| Formula | Space group | Case | Method | Remark | Cell volume per atom [Å³/atom] |
|---|---|---|---|---|---|
| FeCo₃ | P3̄m1 | ordered, space group P3̄m1, 25% unlike pairs | MEAM (force field) | - | 11 |
| PtAu | R-3m | - | rSCAN | - | 16 |
| CdHfO₃ | C2/m | - | DFT (PBEsol) | doubtful | 14 |
| ordered Ga₀.₅Al₀.₅Sb | R3m | -1.5% [0001] uniaxial strain | DFT (LDA) | - | 28 |